## amorphous In-Ga oxide (In:Ga = 3:1), O atom (bonded to 4 In; 3.71 Å from the defect) at an O vacancy (charge +2; the missing O was bonded to 4 In; nearest metals In at 2.4 Å, In at 2.5 Å, In at 2.6 Å, In at 3.1 Å and In at 3.2 Å)
HSE06 on r²SCAN geometries results
remark: such values missed their lab check; a learned potential made the glass; includes a lasting rearrangement of the glass
quadrupole coupling C_Q of ¹⁷O: -4.14 MHz

## a free-standing (110) film of 8 cation layers cut from monoclinic (P21/c) ZrO2, with 1 × (O replaced by 2 Cl) on each face per 39 Å² cell
one-shot HSE06 on r²SCAN+rVV10 orbitals and geometries results
remark: not checked against measurements; the k-mesh can miss a band edge
electron affinity (from the bulk band edge, mean of both faces): 4.22 eV

## capture of a free electron by vapor-phase VO₂(OH) with dissociation to VO₂⁻ + OH
CCSD(T)//ωB97X-D3(BJ) results
remark: not checked against measurements; some of this molecule's thresholds have a large triples correction
thermochemical threshold energy at 0 K: 2.97 eV

## gaseous TeOF4, name: tetrafluorooxotellurium
ωB97X-D3(BJ) results
zero-point energy: 0.344 eV
lowest harmonic wavenumber: 92 cm-1
highest harmonic wavenumber: 944 cm-1